Calculated properties

When B on Si's site next to C on Si's site in 3C-SiC (space group F-43m) (in its lowest form at each charge) is calculated with hybrid DFT (HSE06) (remark: not checked against measurements), the change in defect formation energy at -1.5% volumetric strain under hydrostatic deformation, charge state +1, Fermi level at the VBM is -286 meV, the change in defect formation energy at +1.5% volumetric strain under hydrostatic deformation, charge state +1, Fermi level at the VBM is 271 meV, the change in defect formation energy at -2% biaxial strain in the (001) plane, most favorable orientation, charge state +1, Fermi level at the VBM is -639 meV, the change in defect formation energy at +2% biaxial strain in the (001) plane, most favorable orientation, charge state +1, Fermi level at the VBM is 518 meV, the E_form(ε = -1%) − E_form(ε = 0), uniaxial σ ∥ [110], q = +1, EF = EV, lowest-energy orientation is -109 meV and the E_form(ε = +1%) − E_form(ε = 0), uniaxial σ ∥ [110], q = +1, EF = EV, lowest-energy orientation is 79 meV.